Computed values

1. a 4-atom Re cluster on bare β-Si3N4(0001), lowest form found, unreacted with the surface: rev-vdW-DF2 (remark: the same calculation in r2SCAN+rVV10 missed its lab check; the surface is metastable, as it has a lower form) binding energy per atom against isolated adatoms (positive if bound) 0.85 eV, energy to detach one atom as an isolated adatom 0.38 eV, energy per atom relative to the bulk metal 1.55 eV, binding energy per atom against free atoms (positive if bound) 6.54 eV
2. a 5-atom Sn cluster on Si(111), with one CH3 on each top Si atom, lowest form found, unreacted with the surface: rev-vdW-DF2 (remark: the same calculation in r2SCAN+rVV10 missed its lab check) binding energy per atom against isolated adatoms (positive if bound) 2.19 eV, energy to detach one atom as an isolated adatom 2.76 eV, energy to split into adsorbed clusters of 3 and 2 atoms 3.89 eV
3. Cu_4 cluster on α-cristobalite SiO2(101) with 4.9 single silanols per nm², lowest-lying isomer found, unreacted with the support: HSE06+D3(BJ)//r²SCAN+rVV10 (remark: the same calculation in r2SCAN+rVV10 missed its lab check; the intact adatom is only metastable; the flat form isn't level) binding energy per atom against isolated adatoms (positive if bound) 1.26 eV
4. adsorbed rhenium cluster of 4 atoms on clean monoclinic HfO2(-111), lowest-lying isomer found, unreacted with the support: HSE06+D3(BJ)//r²SCAN+rVV10 (remark: the same calculation in r2SCAN+rVV10 missed its lab check; rests on an intact structure that is metastable against reacting with the surface) binding energy per atom against isolated adatoms (positive if bound) 2.61 eV, binding energy per atom against free atoms (positive if bound) 4.35 eV, energy to split into adsorbed clusters of 2 and 2 atoms 4.61 eV